DFT results

| crystal | symmetry | system | method | remark | result |
|---|---|---|---|---|---|
| clean CoSi₂(111) with the surface stacking sequence Si/Co/Si | - | C atom (bonded to 2 F and C, and to Si of the surface; one of 2 alike) of intact adsorbed hexafluorobutadiene, adsorption density 0.91 nm⁻² | RPBE ΔSCF on r²SCAN+rVV10 geometries | its lab check passed, but had no case like this; at best metastable, as a reacted form is lower | E_B(C 1s) (E_F = 0, calibrated to one experimental line) 287.88 eV |
| CaF2 | Fm-3m | interstitial N | DD-RSH-CAM | the guest may have taken a host atom's site | shortest N–Ca separation, defect charge -3 2.12 Å |
| dissociation of adsorbed CO into C and O adatoms on Ir(111) with 3.9 preadsorbed C atoms per nm² | - | 1.03 nm² surface supercell | harmonic transition-state theory on RPBE//rev-vdW-DF2 | the barrier may be too high, as the path starts above the reactants' lowest state; the search may have missed a lower arrangement of the layer | lg(k_fwd/s⁻¹) at 200 °C -31.7; lg(k_fwd/s⁻¹) at 300 °C -24.0; lg(k_fwd/s⁻¹) at 400 °C -18.7; log10(k_rev/s⁻¹) at 300 °C, per site at unit coverages 0.1; log10 of the reactive uptake coefficient at 300 °C, excluding site blocking by the layer -26.6 |
| oxygen interstitial (O_i) in low-density amorphous InGaZnO₄, density 5.53 g/cc | - | at a site where it rests at charge 0 as a peroxide ion, with O bonded to Zn at 1.98 Å, In at 2.17 Å, and O bonded to Ga at 1.99 Å, Zn at 2.05 Å, In at 2.57 Å, Fermi level at the conduction band minimum, against ½O2 | HISS | a learned potential made the glass; not checked against measurements, and a related check on crystals missed; a single hole may be bound too weakly; one site in one model | formation energy in charge state -1 0.40 eV |
| 1T-SnS₂ monolayer, free-standing, with one top-side S point vacancy and one Co atom | - | deposited from above, final relaxed position, 47 atoms in the periodic sheet | HSE06+rVV10 on r²SCAN+rVV10 geometries | - | E_HOMO − E_vac (atom side) -6.36 eV; lowest unoccupied molecular orbital (LUMO) energy with respect to the vacuum on the atom's side of the sheet -5.01 eV |
| pristine (010) facet of Pnma NiSi (smallest lattice constant b) | - | surface Si atom (bonded to 4 Ni, and to C of the adsorbate; level with the adsorbate-free surface's top heavy atom) beside reacted CF3 (split into CF2 (on Si) and F (on Si)), adsorption density 0.89 nm⁻² | r²SCAN on r²SCAN+rVV10 geometries | the thin slab distorts; the surface is metastable, as it has a lower form; other products may be lower | initial-state Bader charge of Si (no core hole) 0.91 e; Bader charge of Si with the core hole (hole charge included) 0.01 e |
| O vacancy near the interface of SiO₂ on the (0001) and (000-1) faces of 4H-SiC | - | 0.4 Å into the amorphous SiO2 from interface 2, the C face, (000-1), of 4H-SiC against SiO2, total charge +1, reaction: among the atoms of Si-H-C, a step that breaks C-H and forms C-Si and O-H | DFT-HSE06 | one path at one site in one model; a more direct path may be much lower; not checked against measurements | barrier for the forward reaction 1.65 eV |
| oxidative attack of aqueous HO₂⁻ on the Ge–Si bond of the Ge(SiH₃)(OH)₂–SiH₃ cluster model of SiGe | - | 2 additional explicit water molecules, 1 M etchant, stepwise oxidation | PBE0-D3(BJ)/SMD//B3LYP-D4 | this method missed its lab check | Gibbs energy of the third intermediate relative to the separated reactants (with the bond broken and nothing in its place, 25 °C) -0.5 kJ/mol; Gibbs energy of the fourth transition state relative to the separated reactants (Ge-O forms and O-O breaks, 25 °C) 27.3 kJ/mol; free energy of the product complex with respect to the isolated reactants at 25 °C -442.3 kJ mol⁻¹ |